DFT results

At the r²SCAN level, Hf₂GeN₄ in Cmmm shows an enthalpy of formation of -1.29 eV/atom.
According to r²SCAN, L12 ZrIr₃ in Pm3̄m has an enthalpy of formation of -0.80 eV/atom.
According to r²SCAN+rVV10, ZnGa2SiS6 in Pna21 has a volume of 21.0 A^3/atom.
According to r²SCAN, Cr₅Te₆(101̄0) in P3̄1m has a WF of 4.71 eV.
At the r²SCAN+U level, ZnCoO₂ in R3m shows an enthalpy of formation of -1.46 eV/atom.
According to r²SCAN, AgPdNbO₄ in I4/mmm has a volume of 14.1 A^3/atom.
According to r²SCAN, LiSiBO₄ in Pc has an enthalpy of formation of -2.77 eV/atom.
According to r²SCAN, ZrTa₅C₂ in P2₁/m has a magnetization M of 0.00 μ_B/atom.
According to r²SCAN, Nb₄Si₃ in C2/c has a volume of 15.8 A^3/atom.
At the r²SCAN level, Mo₇S₈ in P1̄ shows a K0 of 78 GPa.
At the r²SCAN level, Sr₃WTe₅ in I4/mcm shows a volume of 34.6 A^3/atom.
At the r²SCAN0 level, Li2BaCl4 in I422 shows a volume of 24.9 A^3/atom.
According to r²SCAN+rVV10, HoCCl₆ in P2/m has a volume of 27.4 A^3/atom.
At the r²SCAN+rVV10 level, CoMnSe₃ in Pmn2₁ shows an enthalpy of formation of -0.55 eV/atom.
At the r²SCAN+U level, BaLaFe3O7 in P21 shows a largest atomic magnetic moment of 3.72 μ_B, a μ0M of 0.00 T and a magnetic energy difference ΔE = E_other − EFM (lowest-energy other order) of -171 meV per magnetic atom.
According to r²SCAN+U, CoBr₂ in Ibam has an enthalpy of formation of -0.66 eV/atom. Experiment gives CoBr2 (CdI2 type, P-3m1) a formation enthalpy of -55 kcal/mol.
According to r²SCAN, In₂WN₂ in P6₃/mmc has a density of 9.39 g/cc, an E_coh per atom of 4.73 eV/atom and a D(EF) of 0.23 per eV per atom.
At the r²SCAN+rVV10 level, Th3IrO4H4 in P4/mmm (remark: the magnetic order is undecided) shows a largest atomic magnetic moment of 0.15 μ_B, a μ0M of 0.03 T and a modulus of the electron spin polarization P(EF) of 39 %.
According to r²SCAN, Lu₁₂Mo₄Fe₁₈CoAl in P3̄m1 has a K0 of 108 GPa.
At the r²SCAN level, RbSmGaH₇ in P1̄ shows an enthalpy of formation of -0.39 eV/atom.
According to r²SCAN+rVV10, Li17MgFe18Se20S16 in I-4 has a volume of 21.2 A^3/atom.
At the r²SCAN level, Ir6Ge in P4/mmm shows a density of 19.41 g/cc, an energy above the convex hull of competing phases of 180 meV per atom, an E_coh per atom of 6.58 eV/atom and a D(EF) of 0.86 per eV per atom.
According to r²SCAN, PmScSiO₅ in P1̄ has an enthalpy of formation of -3.48 eV/atom.
According to r²SCAN+U, BaMgVF₆ in P2/m has a volume of 14.4 A^3/atom.